Calculated properties

Formula  Space group  Functional  Result
SrAuGe  Pmmm, orthorhombic  r²SCAN  reflectance (450 nm) 37 %; reflectance (550 nm) 51 %; reflectance (633 nm) 47 %; reflectance (650 nm) 47 %
Ba3BiO3Cl3  Pnma, orthorhombic  r2SCAN with spin–orbit coupling  valence spin splitting 0.00 meV; valence spin splitting coefficient α 0.00 eV Å; conduction spin splitting 0.00 meV; conduction spin splitting coefficient α 0.00 eV Å
Li3CuU2S6  P-1, triclinic  r²SCAN  states at Fermi level with spin-orbit coupling 0.18 per eV per atom
TiV5  Cmmm, orthorhombic  r²SCAN  states at the Fermi level 1.33 per eV per atom
Ca2LaIn3  Cmmm, orthorhombic  r²SCAN  electrons per atom (filled shells, In 5p) 2.5; band centre from the Fermi level (filled shells, In 5p) -1.59 eV
YPa4S5  I4/m, tetragonal  r²SCAN  volume 20.9 Å³ per atom
SrZrSi2O7  P21/c, monoclinic  r²SCAN  hole mass (along c) 3.1 m_e; hole mass (along b) 5.9 m_e
BaSn2VCl8  P-1, triclinic  r2SCAN+U+rVV10 shifted to the HSE06 gap  refractive index at long wavelengths 2.00; electronic permittivity 4.01; refractive index at 589 nm 2.07; birefringence at long wavelengths 0.065; birefringence at 589 nm 0.078; Abbe number 21
bixbyite-type nickel sesquioxide  -  r2SCAN+U  mean Bader charge (Ni) 1.46 e; mean Bader charge (O) -0.98 e
NaCeCu2Cl8  P-1, triclinic  r2SCAN+U shifted to the HSE06 gap  refractive index at long wavelengths 2.19; electronic permittivity 4.80; refractive index at 589 nm 1.60; birefringence at long wavelengths 0.596; birefringence at 589 nm 0.966; onset of direct absorption at 1 per μm 0.93 eV
Sr5Ca3Mn7TiO24  Cm  r2SCAN+U  field gradient Vzz (Ti) -0.51 ×10²¹ V/m²; field gradient's asymmetry (Ti) 0.96; quadrupole coupling size (Ti) 3.04 MHz; highest NQR line (Ti) 0.587 MHz
KFeCl2F  P4/mmm, tetragonal  r2SCAN+U  field gradient Vzz (Cl) 9.41 ×10²¹ V/m²; field gradient's asymmetry (Cl) 0.09; quadrupole coupling size (Cl) 18.6 MHz; highest NQR line (Cl) 9.31 MHz; field gradient Vzz (F) 10.4 ×10²¹ V/m²; field gradient's asymmetry (F) 0.00
Hf3Co2Ga4  P-6, hexagonal  r²SCAN  electrons per atom (filled shells, Ga 4p) 2.4; band centre from the Fermi level (filled shells, Ga 4p) -3.30 eV
ordered Cs0.5Rb0.5ClO3  C2/c, monoclinic  HSE  computed least direct gap 7.26 eV; computed band gap with spin-orbit coupling 7.26 eV
MgCm2IrO6  P21/c, monoclinic  r²SCAN  volume 12.0 Å³ per atom
Pd3Se2  Cmcm, orthorhombic  r²SCAN  states at the Fermi level per eV per atom of its element (Pd 4d) 0.46; states at the Fermi level per eV per atom of its element (Se 4p) 0.55
CaSc5Bi6  C2/m  r2SCAN+rVV10  nearest neighbours (Sc–Bi) 2.94 Å; nearest neighbours (Ca–Bi) 3.11 Å
ordered Cs0.5K0.5GaH4  R-3, rhombohedral  HSE  computed band gap 5.98 eV
Sr4Ag2N  I4/mmm  r²SCAN  formation energy -0.38 eV per atom
Zn4Ta2O9  P-1, triclinic  r²SCAN  bulk modulus 137 GPa
Y6TeSe2S3  C2/m  r²SCAN  interband ε2 (0.5 eV) 77; interband ε2 (0.75 eV) 37; interband ε2 (1 eV) 13; interband ε2 (1.25 eV) 9.9; interband ε2 (1.5 eV) 13; interband ε2 (2 eV) 9.2
MgCo5MnO12  P1, triclinic  r2SCAN+U+rVV10  elastic constant (C24) 0.3 GPa; elastic constant (C25) 2.6 GPa; elastic constant (C26) -0.2 GPa; elastic constant (C34) 0.0 GPa; elastic constant (C35) -0.1 GPa; elastic constant (C36) 0.0 GPa
CeUCl6  P-6, hexagonal  r2SCAN+U  nearest neighbours (Ce–Cl) 2.93 Å; nearest neighbours (U–Cl) 2.93 Å
Y7S8  Fm-3m, cubic  r²SCAN  colour CIELAB (L*) 68; colour CIELAB (a*) 22; colour CIELAB (b*) 74; colour CIELAB (C*) 78